Relaxed structures from a DFT study of interstitial Na at the Cd core of the Frank partial of interstitial type in CdTe (F-43m)

They can include metastable forms and reference structures, such as a clean host or a free molecule. Learned potentials proposed many of the starting structures, and made any amorphous part.

The defect in the dipole's cell (Cd312NaTe312, charge +1), relaxed in r2SCAN:
625
Lattice="24.1519 -24.6526 0.0031 23.9229 24.6526 -0.1369 0 0 18.5481" pbc="T T T"
Te 33.399 -8.465 -0.064
Cd 28.043 -7.114 -0.057
Cd 30.824 -3.431 -0.076
Cd 44.333 -1.455 -0.092
Te 22.629 -0.446 -0.062
Cd 25.35 0.465 -0.07
Te 44.33 1.367 -0.123
Cd 41.732 2.285 -0.061
Na 38.347 2.519 -0.061
Te 33.491 3.261 -0.083
Cd 19.748 4.253 -0.055
Te 41.335 5.067 -0.078
Te 35.984 7.847 -0.087
Cd 14.704 8.767 -0.053
Cd 38.498 9.283 -0.099
Cd 28.08 15.647 -0.124
Te 28.083 18.483 -0.132
Te 25.292 -19.394 -0.017
Cd 20.051 -18.525 0.009
Cd 27.932 -18.419 -0.022
Te 19.992 -15.717 -0.005
Te 27.935 -15.602 -0.025
Cd 22.63 -14.662 -0.019
Cd 30.627 -14.747 -0.027
Te 14.687 -12.533 0.029
Te 30.647 -11.929 -0.041
Te 22.634 -11.831 -0.024
Cd 17.255 -11.256 0.003
Cd 33.416 -11.324 -0.047
Cd 25.303 -10.852 -0.036
Te 17.366 -8.412 -0.004
Cd 12.062 -8.158 0.025
Te 25.341 -8.013 -0.046
Cd 19.943 -7.161 -0.027
Cd 6.772 -5.093 0.02
Te 19.975 -4.301 -0.032
Cd 22.649 -3.303 -0.049
Te 6.721 -2.275 0.007
Cd 4.065 -1.38 0.002
Cd 17.061 0.312 -0.043
Te 17.021 3.324 0.005
Cd 35.72 5.013 -0.013
Te 11.864 8.562 0.013
Te 12.234 -5.333 0.051
Cd 11.829 5.806 0.294
Te 35.284 -0.965 1.807
Te 8.085 1.564 2.013
Cd 34.923 -3.819 2.135
Cd 13.679 -1.024 2.088
Te 37.439 -9.066 2.21
Cd 42.972 -5.137 2.211
Te 16.016 -4.674 2.236
Te 32.157 -4.481 2.226
Te 42.999 -2.316 2.232
Cd 8.07 -1.232 2.234
Te 26.765 -0.451 2.243
Cd 5.385 2.403 2.186
Cd 45.569 2.413 2.185
Te 29.433 3.317 2.221
Te 12.862 4.111 2.229
Cd 23.906 4.231 2.242
Cd 32.091 4.396 2.198
Cd 15.651 4.586 2.247
Te 23.966 7.084 2.226
Te 32.075 7.282 2.179
Cd 26.669 8.027 2.213
Cd 18.598 8.216 2.239
Cd 34.545 8.729 2.184
Te 26.734 10.878 2.204
Te 18.652 11.075 2.226
Te 34.69 11.565 2.185
Cd 21.38 11.868 2.217
Cd 29.391 11.923 2.196
Cd 13.35 12.719 2.229
Te 21.419 14.707 2.2
Te 29.461 14.773 2.19
Cd 24.11 15.605 2.199
Cd 16.09 16.027 2.235
Cd 32.051 15.972 2.185
Te 24.116 18.439 2.183
Cd 26.768 19.424 2.187
Cd 24.13 23.226 2.173
Te 24.253 -23.255 2.29
Te 21.393 -19.437 2.315
Te 29.202 -19.439 2.281
Cd 24.022 -18.41 2.306
Te 31.927 -15.746 2.278
Te 23.966 -15.588 2.3
Cd 18.607 -14.906 2.324
Cd 26.626 -14.623 2.287
Te 34.693 -12.352 2.291
Te 18.658 -12.074 2.315
Te 26.641 -11.795 2.283
Cd 13.296 -11.735 2.347
Cd 21.27 -10.924 2.295
Cd 29.342 -10.923 2.275
Te 21.319 -8.078 2.288
Te 29.379 -8.088 2.26
Cd 15.954 -7.529 2.282
Cd 32.13 -7.354 2.253
Cd 23.988 -7.076 2.276
Te 8.235 -5.851 2.308
Te 40.223 -5.801 2.274
Te 24.039 -4.226 2.263
Cd 18.572 -3.392 2.288
Cd 26.744 -3.305 2.26
Te 2.844 -2.393 2.328
Te 18.515 -0.508 2.28
Cd 29.494 0.444 2.284
Cd 21.217 0.475 2.253
Te 40.208 1.413 2.253
Te 21.17 3.336 2.26
Te 37.352 4.404 2.316
Cd 39.877 5.763 2.256
Cd 7.698 6.099 2.28
Te 15.845 7.505 2.253
Te 16.004 -16.079 2.352
Te 13.436 -8.9 2.365
Cd 10.81 -4.591 2.363
Cd 40.345 -1.381 2.4
Cd 10.541 9.475 2.363
Te 10.882 -1.753 2.454
Cd 37.833 2.034 3.933
Cd 33.725 0.612 4.295
Cd 11.783 5.47 4.442
Cd 36.139 -7.989 4.527
Te 36.051 -5.12 4.479
Cd 30.88 -3.364 4.545
Cd 44.41 -1.433 4.499
Te 30.984 -0.484 4.541
Te 4.029 1.448 4.494
Te 44.339 1.383 4.483
Cd 41.718 2.319 4.472
Cd 8.973 2.366 4.545
Te 33.486 3.625 4.547
Cd 28.038 4.25 4.544
Te 41.403 5.097 4.52
Te 28.046 7.107 4.533
Cd 22.596 8.015 4.545
Te 35.966 8.052 4.528
Cd 30.704 8.162 4.522
Cd 38.526 9.332 4.54
Te 22.69 10.869 4.531
Te 30.76 11.03 4.518
Cd 25.382 11.804 4.525
Cd 17.387 12.149 4.541
Cd 33.295 12.357 4.51
Te 25.439 14.649 4.512
Te 17.388 14.985 4.533
Cd 20.13 15.699 4.519
Cd 28.097 15.658 4.51
Te 20.143 18.522 4.502
Te 28.118 18.497 4.494
Cd 22.828 19.407 4.506
Te 22.876 22.239 4.493
Cd 25.539 -22.232 4.572
Te 25.3 -19.411 4.617
Cd 20.1 -18.501 4.641
Cd 27.939 -18.438 4.602
Te 20.017 -15.696 4.64
Te 27.922 -15.619 4.6
Cd 30.609 -14.769 4.579
Cd 22.65 -14.638 4.622
Te 30.626 -11.951 4.59
Te 22.644 -11.81 4.616
Cd 33.388 -11.331 4.609
Cd 17.27 -11.212 4.624
Cd 25.315 -10.833 4.602
Te 33.353 -8.49 4.574
Te 17.354 -8.37 4.601
Te 25.358 -7.994 4.593
Cd 19.947 -7.166 4.607
Cd 28.061 -7.084 4.578
Cd 6.81 -5.066 4.607
Cd 38.86 -4.738 4.553
Te 19.987 -4.307 4.588
Te 28.141 -4.234 4.568
Cd 14.701 -3.924 4.627
Cd 22.658 -3.299 4.579
Te 6.843 -2.236 4.575
Te 38.702 -1.924 4.593
Cd 4.159 -1.371 4.616
Te 22.639 -0.444 4.564
Cd 17.113 0.413 4.606
Cd 25.357 0.467 4.559
Te 25.32 3.321 4.558
Te 16.976 3.367 4.565
Cd 19.731 4.255 4.569
Te 8.974 5.171 4.604
Cd 35.798 5.248 4.594
Te 19.871 7.138 4.558
Te 11.843 8.316 4.615
Cd 14.651 8.731 4.554
Te 14.607 11.597 4.552
Te 14.711 -12.495 4.658
Te 9.511 -9.458 4.652
Cd 12.037 -8.099 4.682
Te 14.593 -1.067 4.676
Te 12.146 -5.267 4.753
Te 11.717 1.769 4.939
Cd 36.313 -0.006 5.029
Cd 11.559 -1.091 5.08
Cd 40.451 -1.381 6.728
Te 40.241 -5.804 6.8
Cd 43 -5.163 6.821
Te 43.078 -2.352 6.791
Cd 29.511 0.453 6.82
Te 7.682 1.401 6.812
Cd 45.585 2.399 6.792
Te 26.735 10.879 6.845
Te 34.68 11.594 6.845
Cd 21.378 11.859 6.848
Cd 29.391 11.923 6.84
Te 21.425 14.699 6.834
Te 29.455 14.772 6.833
Cd 24.117 15.6 6.83
Cd 16.079 16.025 6.83
Cd 32.037 15.987 6.833
Te 24.138 18.434 6.816
Cd 26.791 19.429 6.812
Cd 24.164 23.249 6.792
Te 24.302 -23.232 6.908
Te 29.204 -19.394 6.934
Cd 24.021 -18.422 6.937
Te 31.908 -15.708 6.912
Te 23.971 -15.599 6.937
Cd 26.632 -14.643 6.926
Te 34.695 -12.402 6.905
Te 18.661 -12.038 6.946
Te 26.629 -11.814 6.921
Cd 29.329 -10.956 6.911
Cd 21.279 -10.908 6.937
Te 37.429 -9.075 6.852
Te 21.323 -8.064 6.927
Te 29.346 -8.119 6.9
Cd 15.984 -7.589 6.949
Cd 32.089 -7.398 6.892
Cd 23.994 -7.063 6.91
Te 16.1 -4.74 6.929
Te 32.119 -4.533 6.864
Te 24.042 -4.215 6.9
Cd 34.937 -4.117 6.911
Cd 18.617 -3.375 6.906
Cd 26.751 -3.296 6.88
Te 2.879 -2.385 6.92
Te 18.554 -0.499 6.902
Te 26.775 -0.442 6.875
Cd 21.242 0.482 6.881
Te 40.6 1.413 6.879
Cd 37.804 1.845 6.93
Cd 5.08 2.451 6.898
Te 21.162 3.343 6.886
Te 29.433 3.325 6.872
Cd 23.898 4.235 6.87
Cd 32.076 4.423 6.874
Te 37.41 4.641 6.874
Cd 40.009 5.793 6.865
Cd 7.715 6.153 6.912
Te 23.969 7.087 6.863
Te 32.067 7.306 6.876
Te 15.821 7.491 6.887
Cd 26.671 8.03 6.854
Cd 18.593 8.211 6.875
Cd 34.53 8.762 6.852
Cd 10.543 9.406 6.907
Te 18.646 11.067 6.859
Cd 13.343 12.717 6.872
Te 21.397 -19.447 6.958
Te 16.036 -16.047 6.987
Cd 18.624 -14.866 6.958
Cd 13.297 -11.739 6.974
Te 13.446 -8.909 6.982
Te 8.175 -5.837 6.96
Cd 8.09 -1.41 6.96
Cd 15.912 4.54 6.955
Cd 10.705 -4.513 7.09
Te 12.984 4.727 7.097
Te 34.873 -1.211 7.249
Te 10.766 -1.742 7.601
Te 12.023 2.143 7.647
Te 14.541 -0.907 8.818
Cd 36.987 -0.311 8.823
Cd 9.228 2.524 8.814
Cd 38.947 -4.886 9.138
Te 39.146 -2.088 9.131
Cd 44.405 -1.433 9.094
Te 44.417 1.378 9.142
Te 17.394 15.018 9.147
Cd 20.142 15.709 9.149
Te 20.153 18.53 9.133
Te 28.087 18.481 9.144
Cd 22.84 19.417 9.128
Te 22.891 22.247 9.102
Cd 30.618 -14.767 9.248
Te 30.628 -11.95 9.234
Cd 33.397 -11.361 9.225
Cd 25.314 -10.839 9.24
Te 33.364 -8.508 9.202
Te 25.35 -8 9.23
Cd 36.157 -8.043 9.206
Cd 19.948 -7.154 9.246
Cd 28.051 -7.096 9.219
Te 36.14 -5.177 9.246
Te 19.978 -4.295 9.241
Te 28.12 -4.245 9.203
Cd 14.674 -3.748 9.159
Cd 30.866 -3.429 9.185
Cd 22.653 -3.299 9.219
Te 30.84 -0.53 9.196
Te 22.629 -0.443 9.208
Cd 17.06 0.314 9.23
Cd 25.35 0.469 9.187
Cd 33.495 0.484 9.197
Te 3.938 1.434 9.247
Te 25.304 3.322 9.194
Te 33.556 3.402 9.155
Cd 28.019 4.248 9.183
Cd 19.748 4.252 9.216
Te 41.424 5.058 9.177
Cd 35.881 5.171 9.205
Te 9.053 5.264 9.223
Te 19.871 7.135 9.191
Te 28.036 7.108 9.182
Cd 22.593 8.014 9.179
Te 35.948 8.002 9.166
Cd 30.683 8.186 9.197
Cd 14.7 8.762 9.219
Cd 38.496 9.319 9.152
Te 22.684 10.866 9.168
Te 30.751 11.046 9.176
Te 14.644 11.631 9.187
Cd 25.376 11.799 9.164
Cd 17.419 12.185 9.175
Cd 33.291 12.366 9.176
Te 25.429 14.642 9.153
Cd 28.086 15.645 9.154
Cd 25.458 -22.222 9.276
Te 25.286 -19.4 9.265
Cd 20.1 -18.504 9.285
Cd 27.926 -18.43 9.256
Te 20.02 -15.699 9.272
Te 27.926 -15.613 9.251
Cd 22.653 -14.647 9.258
Te 14.694 -12.502 9.297
Te 22.645 -11.817 9.253
Cd 17.265 -11.242 9.274
Te 9.508 -9.452 9.294
Te 17.371 -8.399 9.269
Cd 12.06 -8.146 9.311
Te 12.23 -5.322 9.333
Cd 6.778 -5.099 9.297
Te 6.73 -2.279 9.28
Cd 4.074 -1.383 9.267
Cd 41.794 2.269 9.278
Te 17.02 3.325 9.277
Te 11.86 8.555 9.288
Cd 11.824 5.799 9.568
Cd 37.88 2.006 10.033
Te 8.081 1.562 11.292
Te 43.162 -2.355 11.442
Cd 40.564 -1.373 11.442
Cd 13.672 -1.025 11.365
Te 35.049 -0.821 11.438
Cd 39.915 5.763 11.44
Cd 24.146 23.23 11.426
Cd 29.345 -10.918 11.549
Te 37.458 -9.097 11.518
Te 29.385 -8.081 11.535
Cd 32.139 -7.352 11.512
Te 40.267 -5.827 11.467
Cd 43.016 -5.168 11.463
Te 16.015 -4.677 11.51
Te 32.182 -4.472 11.503
Te 24.036 -4.228 11.535
Cd 34.956 -3.786 11.479
Cd 26.74 -3.311 11.519
Cd 8.063 -1.234 11.515
Te 26.738 -0.456 11.515
Cd 21.213 0.475 11.523
Cd 29.448 0.453 11.51
Te 40.311 1.407 11.491
Cd 5.38 2.398 11.469
Cd 45.546 2.409 11.498
Te 21.165 3.336 11.535
Te 29.438 3.317 11.498
Te 12.86 4.107 11.505
Cd 23.899 4.233 11.517
Cd 32.124 4.321 11.48
Te 37.401 4.413 11.465
Cd 15.649 4.581 11.52
Te 23.958 7.086 11.504
Te 32.093 7.219 11.486
Te 15.844 7.499 11.525
Cd 26.657 8.032 11.498
Cd 18.596 8.21 11.509
Cd 34.539 8.722 11.497
Te 26.728 10.882 11.489
Te 18.652 11.069 11.489
Te 34.687 11.559 11.491
Cd 21.379 11.862 11.487
Cd 29.383 11.93 11.499
Cd 13.353 12.694 11.516
Te 21.422 14.701 11.469
Te 29.455 14.779 11.48
Cd 24.111 15.605 11.469
Cd 16.11 16.006 11.478
Cd 32.047 15.974 11.488
Te 24.117 18.439 11.456
Cd 26.767 19.427 11.458
Te 24.239 -23.254 11.592
Te 21.399 -19.437 11.611
Te 29.197 -19.444 11.562
Cd 24.027 -18.412 11.592
Te 16.009 -16.077 11.595
Te 31.923 -15.752 11.555
Te 23.971 -15.589 11.581
Cd 18.609 -14.904 11.59
Cd 26.629 -14.621 11.564
Te 34.692 -12.36 11.566
Te 18.66 -12.072 11.587
Te 26.644 -11.793 11.56
Cd 13.296 -11.74 11.623
Cd 21.271 -10.923 11.57
Te 13.436 -8.905 11.645
Te 21.319 -8.078 11.562
Cd 15.953 -7.533 11.557
Cd 23.987 -7.077 11.551
Te 8.229 -5.849 11.598
Cd 10.806 -4.592 11.649
Cd 18.57 -3.393 11.56
Te 2.858 -2.391 11.598
Te 18.511 -0.509 11.553
Cd 7.694 6.093 11.557
Cd 10.538 9.468 11.639
Te 10.877 -1.755 11.738
Cd 36.972 -0.078 13.471
Te 39.026 -2.068 13.698
Cd 44.466 -1.406 13.741
Cd 33.57 0.375 13.674
Cd 11.784 5.47 13.716
Te 33.363 -8.475 13.843
Cd 36.143 -7.973 13.803
Te 36.098 -5.086 13.781
Cd 38.925 -4.876 13.775
Te 28.109 -4.253 13.84
Cd 30.847 -3.431 13.814
Te 30.865 -0.539 13.81
Te 22.625 -0.449 13.837
Cd 25.337 0.468 13.832
Te 4.02 1.448 13.78
Te 44.228 1.398 13.772
Cd 8.983 2.365 13.819
Te 25.315 3.321 13.831
Te 33.525 3.333 13.803
Te 16.972 3.363 13.84
Cd 28.032 4.249 13.817
Cd 19.726 4.254 13.844
Cd 35.824 5.035 13.789
Te 41.358 5.117 13.787
Te 19.864 7.138 13.834
Te 28.043 7.104 13.812
Te 35.985 7.877 13.772
Cd 22.586 8.018 13.823
Cd 30.713 8.129 13.81
Cd 14.654 8.718 13.831
Cd 38.505 9.274 13.779
Te 22.678 10.872 13.811
Te 30.763 11.001 13.803
Te 14.616 11.581 13.834
Cd 25.367 11.811 13.803
Cd 17.396 12.136 13.81
Cd 33.3 12.33 13.823
Te 25.426 14.656 13.793
Te 17.401 14.969 13.787
Cd 20.141 15.69 13.793
Cd 28.081 15.671 13.79
Te 20.153 18.513 13.778
Te 28.104 18.508 13.777
Cd 22.83 19.414 13.778
Te 22.917 22.246 13.763
Cd 25.53 -22.236 13.867
Te 25.299 -19.413 13.906
Cd 20.076 -18.514 13.923
Cd 27.937 -18.436 13.882
Te 20.005 -15.707 13.914
Te 27.923 -15.617 13.877
Cd 30.61 -14.762 13.854
Cd 22.638 -14.647 13.897
Te 14.704 -12.542 13.924
Te 30.632 -11.943 13.864
Te 22.638 -11.818 13.892
Cd 33.396 -11.321 13.88
Cd 17.256 -11.233 13.893
Cd 25.309 -10.844 13.879
Te 9.514 -9.483 13.944
Te 17.348 -8.388 13.874
Te 25.351 -8.004 13.869
Cd 19.938 -7.175 13.88
Cd 28.055 -7.105 13.856
Cd 6.797 -5.058 13.888
Te 19.98 -4.315 13.861
Cd 14.7 -3.933 13.903
Cd 22.651 -3.305 13.85
Te 6.828 -2.229 13.856
Cd 4.14 -1.371 13.904
Cd 17.111 0.409 13.881
Cd 41.587 2.339 13.855
Te 8.976 5.17 13.879
Te 11.844 8.316 13.892
Cd 12.037 -8.114 13.965
Te 12.147 -5.281 14.032
Te 14.592 -1.076 13.952
Te 11.726 1.768 14.219
Cd 11.563 -1.091 14.363
Cd 37.741 2.115 14.733
Cd 40.596 -1.322 15.869
Cd 34.859 -3.845 16.046
Te 34.944 -0.894 16.004
Te 37.454 -9.079 16.105
Te 40.269 -5.856 16.068
Cd 43.004 -5.158 16.088
Te 32.11 -4.514 16.148
Te 43.172 -2.344 16.051
Te 26.743 -0.457 16.147
Cd 29.463 0.447 16.128
Te 7.692 1.403 16.086
Cd 45.529 2.376 16.066
Te 29.434 3.309 16.134
Cd 23.893 4.233 16.146
Cd 32.127 4.288 16.149
Cd 39.945 5.796 16.118
Te 23.961 7.085 16.137
Te 32.104 7.188 16.121
Cd 26.66 8.028 16.127
Cd 34.589 8.624 16.119
Te 26.724 10.878 16.117
Te 18.644 11.072 16.141
Te 34.711 11.476 16.116
Cd 21.374 11.867 16.13
Cd 29.378 11.925 16.103
Cd 13.346 12.709 16.144
Te 21.416 14.708 16.124
Te 29.447 14.774 16.103
Cd 24.107 15.611 16.112
Cd 16.113 15.978 16.101
Cd 32.027 15.99 16.106
Te 24.12 18.447 16.104
Cd 26.775 19.437 16.095
Cd 24.132 23.25 16.102
Te 24.256 -23.23 16.191
Te 21.368 -19.463 16.243
Te 29.212 -19.389 16.209
Cd 23.997 -18.429 16.215
Te 31.912 -15.701 16.185
Te 23.961 -15.604 16.212
Cd 18.605 -14.879 16.225
Cd 26.625 -14.645 16.201
Te 34.697 -12.391 16.18
Te 18.646 -12.051 16.22
Cd 13.3 -11.783 16.243
Te 26.634 -11.815 16.196
Cd 21.266 -10.919 16.211
Cd 29.335 -10.949 16.186
Te 21.313 -8.074 16.201
Te 29.366 -8.11 16.175
Cd 15.981 -7.605 16.222
Cd 32.116 -7.385 16.17
Cd 23.983 -7.074 16.185
Te 8.17 -5.836 16.233
Te 16.1 -4.754 16.202
Te 24.025 -4.225 16.174
Cd 18.614 -3.383 16.181
Cd 26.732 -3.311 16.159
Te 2.853 -2.376 16.21
Cd 8.087 -1.41 16.236
Te 18.553 -0.505 16.177
Cd 21.239 0.479 16.16
Te 40.275 1.43 16.191
Cd 5.094 2.456 16.17
Te 21.158 3.34 16.161
Cd 15.915 4.538 16.231
Te 37.366 4.532 16.175
Cd 7.722 6.161 16.186
Te 15.823 7.488 16.166
Cd 18.593 8.215 16.154
Cd 10.545 9.415 16.182
Te 16.002 -16.052 16.256
Te 13.45 -8.948 16.254
Cd 10.704 -4.517 16.362
Te 12.988 4.73 16.372
Te 10.761 -1.748 16.879
Te 12.029 2.148 16.926
Cd 36.75 -1.726 18.125
Te 14.543 -0.91 18.087
Cd 9.235 2.53 18.088
Te 39.445 -2.13 18.341
Cd 36.189 -7.979 18.416
Te 36.162 -5.067 18.367
Cd 39.027 -4.913 18.425
Cd 14.676 -3.752 18.429
Cd 33.551 0.172 18.372
Te 28.042 7.1 18.439
Cd 30.694 8.169 18.406
Te 22.681 10.868 18.446
Te 30.755 11.031 18.416
Cd 25.371 11.801 18.438
Cd 33.3 12.341 18.404
Te 25.424 14.644 18.428
Cd 20.134 15.732 18.437
Te 20.125 18.558 18.432
Cd 22.819 19.426 18.418
Te 22.837 22.259 18.411
Cd 25.468 -22.213 18.529
Te 9.514 -9.476 18.546
Te 28.092 -4.265 18.479
Te 30.814 -0.549 18.457
Te 3.943 1.438 18.512
Te 25.306 3.318 18.463
Cd 28.023 4.24 18.455
Te 9.059 5.269 18.496
Te 19.87 7.136 18.469
Cd 22.592 8.015 18.457
Te 14.648 11.637 18.462
Cd 17.423 12.194 18.462
Te 17.39 15.028 18.454
